Calculated properties

[Zn(NH2OH)2(H2O)4]²⁺ complex in water, octahedral, singlet, ligand bound by 1 O on N and 1 amine N, protonated at O on N and amine N; ligand, in any protonation state: hydroxylamine by B3LYP-D4/C-PCM with no outer waters (remark: a structure keeps a stray imaginary mode) => bond length from Zn to the ligand's O on N 2.083 Å, bond length d(Zn–N) to the amine donor 2.143 Å, shortest bond distance between zinc and an aqua ligand 2.141 Å, maximum Zn–O(water) bond length 2.201 Å